Computed values

Formula; Space group; Case; Functional; Result
FeAl5; I4/mcm; (100) surface; DFT-r2SCAN; workfunction 4.36 eV
hexagonal Al3Hf5N; #193; interstitial B; DFT-r2SCAN; "binding energy of a single interstitial B atom -0.39 eV; relaxation volume Ω_rel of an interstitial boron atom 4.9 Å3; change in total magnetization of the cell upon insertion of one B atom 0.00 μB"
orthorhombic Sb5Se; #44; -; r²SCAN+rVV10; mean atomic volume 29.0 Å³ per atom
rhombohedral Ag3NO3Se; #161; -; r²SCAN+rVV10; heat of formation -0.12 eV atom⁻¹